DFT (r2SCAN) gives NaAgCdSe2 [No. 156] (remark: doubtful: it includes the strain energy of another functional's geometry) a ΔHf of -0.73 eV/atom.

vdW-DF-C09 predicts that Sr4Pt2Pd [No. 166] has a ΔHf of -0.67 eV/atom.

vdW-DF-cx predicts that CaAg4Zn2 [No. 139] (remark: doubtful: it includes the strain energy of another functional's geometry) has a ΔHf of -0.18 eV/atom.

hybrid DFT (HSE06) gives K2HfH4F2 [No. 38] (remark: doubtful: it includes the strain energy of another functional's geometry) a ΔHf of -1.44 eV/atom.

PET-OMAD-S (machine-learned potential) gives Sr4LiHgPd8Sb6 [No. 121] a ΔHf of -0.77 eV/atom.

DFT (PBEsol) gives BaCa2Au2 [No. 36] a ΔHf of -0.60 eV/atom.

hybrid DFT (HSE06) predicts that Ru3RhAl4 [I4/mmm] (remark: doubtful: it includes the strain energy of another functional's geometry) has a ΔHf of -1.00 eV/atom.

BLYP+D3 predicts that Ag3AsS4 [No. 31] (remark: doubtful: it includes the strain energy of another functional's geometry) has a ΔHf of -0.22 eV/atom.

DFT (PBEsol) gives AgSbHF5 [No. 107] a ΔHf of -1.64 eV/atom.

DFT (PBEsol) predicts that Au4InGa2 [R-3m] has a ΔHf of -0.12 eV/atom.

DFT (r2SCAN) predicts that WCoGe [No. 189] has a ΔHf of 0.12 eV/atom.

hybrid DFT (HSE06) predicts that MgY5Sc4 [No. 123] (remark: doubtful: it includes the strain energy of another functional's geometry) has a ΔHf of 0.07 eV/atom.

PET-OMAD-S (machine-learned potential) predicts that Sn2Se3Te [Pmn21] (remark: doubtful: it includes the strain energy of another functional's geometry) has a ΔHf of -0.27 eV/atom.

DFT-LDA gives MgNi2Al [No. 123] (remark: doubtful: it includes the strain energy of another functional's geometry) a ΔHf of -0.46 eV/atom.

DFT (r2SCAN) gives Fe2CoNi3 [No. 164] (remark: doubtful: it includes the strain energy of another functional's geometry) a ΔHf of 0.01 eV/atom.

hybrid DFT (HSE06) gives Zr3Nb3Au2 [No. 155] (remark: doubtful: it includes the strain energy of another functional's geometry) a ΔHf of -0.25 eV/atom.